| Crystal | Symmetry | Case | Functional | Result |
|---|---|---|---|---|
| Cr2TiO5 | #15 | - | HSE06 hybrid DFT | calculated minimum direct band gap 3.22 eV |
| Hf3Zr5N | #156 | - | r2SCAN meta-GGA | ΔHf -0.46 eV/atom |
| Li2WAl | #129 | - | r2SCAN meta-GGA | modulus of rigidity (G) 28 GPa; Young's modulus (Y) 67 GPa |
| GdFeO3-type CsEuBr3 | - | - | DFT (PBE) | largest local moment 6.87 μB; saturation magnetic polarisation Js 0.39 T; energy of the lowest non-ferromagnetic order relative to the ferromagnetic state 1 meV per magnetic atom |
| CmHfTa3C5 | P21/m | - | r2SCAN meta-GGA | crystallographic density Dx 13.95 g/cm3; formation energy with respect to competing phases -6 meV/atom; E_coh per atom 7.92 eV/atom; D(EF) 0.24 per eV per atom |
| BaIr2Ge5 | #99 | - | r2SCAN meta-GGA | magnetic moment per atom 0.00 μB per atom |
| Al2Ti2O7 | #8 | - | r2SCAN meta-GGA | calculated band gap Eg 2.92 eV |
| SrCo2S2 | #139 | - | r2SCAN meta-GGA | magnetic moment per atom 0.80 μB per atom |
| Na3BO3 | #2 | - | r2SCAN meta-GGA | formation energy with respect to competing phases 19 meV/atom |
| Hf2WRe3 | P63/mmc | - | DFT (PBE) | modulus of rigidity (G) 74 GPa; Young's modulus (Y) 201 GPa |
| Cr6GaGe | #200 | spin-unpolarized | r2SCAN meta-GGA | incompressibility 245 GPa |
| NaZnGe | #194 | - | DFT (PBE) | crystallographic density Dx 4.42 g/cm3; formation energy with respect to competing phases 71 meV/atom; E_coh per atom 2.02 eV/atom; D(EF) 0.36 per eV per atom |